Mg$_{2}$LaTaO$_{6}$ [R$\bar{3}$] | HSE06 | computed band gap E$_{g}$: 5.91 eV
C$_{16}$H$_{4}$Cl$_{4}$N$_{4}$ [P$\bar{1}$], under an applied pressure of 1.5 GPa | HISS | computed band gap E$_{g}$: 2.40 eV
C$_{14}$H$_{16}$N$_{2}$S$_{6}$ [P$\bar{1}$], under an applied pressure of 4 GPa | LAK | computed band gap E$_{g}$: 1.17 eV
Ir$_{4}$CuNi$_{3}$ [Fmm2] | BLYP | computed band gap E$_{g}$: 0.00 eV